DFT results

MgMnAl2O6 (space group R3) was studied in r2SCAN+U, where its formation energy from the elements equals -2.87 eV per atom. BaLaNiRuO$_6$ (space group Cm, #8) was studied in r2SCAN+U, where its atomic volume equals 12.6 Å³ per atom. Li5Rh3O8 (space group R-3m) was studied in r2SCAN, where its atomic volume equals 9.1 Å³ per atom. Eu$_2$RhPd$_2$Si$_3$ (space group Amm2, #38) was studied in r2SCAN, where its magnetic moment per atom equals 0.00 μB per atom.